First-principles data

We ran HSE06 on the Se_O defect (site 3 of 3) in Ta2O5 [Cmmm] (2% Se-doped) and found that its lattice parameter along the a axis is 3.822 Å, its unit cell dimension b is 13.17 Å, its c-axis length is 3.831 Å, its average nearest-neighbor distance at the 2-coordinate dopant site is 2.540 Å and its change in cell volume per atom is 0.324 %. We ran r²SCAN+SOC on the V_Se[0] defect (next to 3 In and 1 Mg) in MgIn5Se8 [I-4m2] (28-atom supercell) and found that its N(E) within ~0.4 eV of EF is 0.194 states/eV per atom. We ran WC on the half-Heusler HoPdBi(110) surface (d_slab = 4.7 Å) (remark: doubtful: the run may have ended in a false, metastable or unconverged electronic or spin state) and found that its N(E) within ~0.2 eV of EF is 0.139 states/eV per atom, its spin polarization ratio near the Fermi energy is 27.65 % and its maximum site-projected spin moment is 4.071 Bohr magnetons. We ran LDA on the ZrVGe(001) surface [I4/mmm] (d_slab = 7.2 Å) (remark: doubtful: it includes the strain energy of another functional's geometry) and found that its surface formation energy is 1.83 J/m2. When SrMn2F6 [C2/m] is calculated with CHGNet 0.3.0 (machine-learned potential) (remark: not the ground state), the arithmetic mean of the Voigt and Reuss shear moduli is 15.03 GPa, the VRH Young's modulus is 39.97 GPa, the VRH Poisson's ratio is 0.330, the isotropic aggregate VP is 4.124 km s⁻¹, the shear sound speed (polycrystalline) is 2.079 km s⁻¹ and the Debye temperature (elastic) is 272.5 K. When a (11-20) slab of ScInS2 (about 7 Å thick, orientation given in the ordered crystal's axes, with oxygen in place of the outermost sulfur) is calculated with HSEsol, the calculated band gap is 1.85 eV. When the Mn2AuN(11-20) surface [R-3m] (d_slab = 7.2 Å) is calculated with HSE06, the net spin moment is 1.83 μB per atom. When Mo3Al2C [P4132] is calculated with PBEsol+DMFT, the calculated band gap is 0.00 eV. Measurements on it find a band gap of 0 eV (β-Mn type, a metal, no gap). When Cu3In [Immm] is calculated with PBEsol, the calculated band gap is 0.00 eV. When a neutral Li vacancy (site 2 of 2) in Li3AlGa2O6 [C2/m] (36-atom cell) is calculated with LDA, the net spin magnetic moment per cell is 0.967 Bohr magnetons and the maximum site-projected spin moment is 0.110 Bohr magnetons. When Li3PSSe3 [Cm] is calculated with r2SCAN, the volume is 22.0 A^3/atom. When the Ge_Al defect in Ti6Al2N [P-3m1] (1/6 substitution) is calculated with HISS (remark: doubtful: the cells may differ in a second way, such as a distortion that only some of them made, so their differences needn't come from the stated change), the N(E) within ~0.4 eV of EF is 0.527 states/eV per atom. When the HgInPSe(11-20) surface [R3m] (d_slab = 8.4 Å) is calculated with HSE06, the ionisation energy is 5.85 eV. We ran PBEsol+SOC on Ca6MoO8 [I4/mmm] and found that its N(E) within ~0.4 eV of EF is 0.254 states/eV per atom, its maximum site-projected spin moment is 1.479 Bohr magnetons and its maximum absolute m_orb over all atomic sites is 0.162 Bohr magnetons. When the Ca_Na defect in NaBaAgSnSe4 [I-4] (1/4 substitution) is calculated with PBEsol, the energy of substitution is -0.53 eV. We ran mBEEF on MnAlTe4 [P2/m] and found that its N(E) within ~0.2 eV of EF is 0.452 states/eV per atom, its spin polarization ratio near the Fermi energy is 21.34 % and its maximum site-projected spin moment is 3.555 Bohr magnetons. When Hg3Zn2SeTe4 [Imm2] is calculated with PBEsol, the lowest zone-centre optic mode frequency (negative when imaginary) is 18.85 cm⁻¹. We ran rMS-RPBEl on the TiFeCuAl(110) surface [F-43m] (d_slab = 8.3 Å) (remark: doubtful: it includes the strain energy of another functional's geometry) and found that its surface formation energy is 1.82 J/m2. We ran SevenNet-0 (machine-learned potential) on Zr2MoGe2 [P4/mbm] and found that its volume is 18.1 A^3/atom. We ran r2SCAN on Ti10AlGa [C2/m] and found that its avg. distance from Al to its 12 NNs is 2.865 Å and its avg. distance from Ga to its 12 NNs is 2.860 Å. When WCoPt [Imm2] is calculated with PET-OMat-S (machine-learned potential), the K0 is 257 GPa. We ran HSEsol on the (11-20) surface of FeCo3Pd2 [P3m1] (5.2 Å film) and found that its N(E) within ~0.2 eV of EF is 0.314 states/eV per atom, its spin polarization ratio near the Fermi energy is 3.52 % and its maximum site-projected spin moment is 3.323 Bohr magnetons. When the V_Sb[0] defect (site 2 of 5) in Sb10Se3 [R-3m] (Sb-rich limit, 52-atom supercell) is calculated with r²SCAN+D3(BJ), the E_form is 1.56 eV. When PtNi5Al6 [Cmmm] is calculated with r²SCAN+rVV10, the N(E) within ~0.4 eV of EF is 0.417 states/eV per atom. When FrYO2 [P63/mmc] is calculated with PBEsol, the volume is 18.6 A^3/atom. When Cr4AuGaC2 [P-6m2] is calculated with r2SCAN (remark: without LO-TO splitting), the highest phonon wavenumber at q = 0 (without LO–TO splitting) is 685 cm⁻¹. When the P_Cu[0] defect in LiYbCu2P2 [P-3m1] (24-atom supercell, elemental reference states) is calculated with HSE06 (remark: doubtful: it includes the strain energy of another functional's geometry), the E_form is 1.74 eV. We ran vdW-DF3-opt2 on the Se_i[0] defect in La3Se2S [P-3m1] (24-atom supercell) and found that its N(E) within ~0.4 eV of EF is 0.498 states/eV per atom. When PbGe4 [Imm2] is calculated with PET-OMAD-S (machine-learned potential), the E_f is 0.14 eV atom⁻¹. We ran HSE06 on Ca2GeS4 [P21] and found that its lattice parameter along the a axis is 6.562 Å, its unit cell dimension b is 6.763 Å and its c-axis length is 7.702 Å. We ran PBEsol on the V_N[0] defect (next to 1 Mo and 5 W) in W3MoN4 [Pmn21] (32-atom supercell) and found that its N(E) within ~0.4 eV of EF is 0.447 states/eV per atom. When BaIrAs2 [Cmcm] is calculated with r2SCAN, the lattice parameter along the a axis is 4.647 Å, the unit cell dimension b is 17.30 Å, the c-axis length is 4.571 Å, the mass density is 8.666 g/cm3, the mean distance to the closest neighbouring atom is 2.699 Å and the minimum distance between any two atoms is 2.449 Å.